Calculated properties

With GAM, we obtain for monoclinic HfZr2Rh2NiAl3 (space group Cm) an electronic DOS in a window of about ±0.4 eV centered on the Fermi energy of 0.598 states/eV per atom.
With SevenNet-l3i5 (machine-learned potential), we obtain for cubic intermetallic BaIr2 (space group P4332) a bulk modulus K of 89 GPa.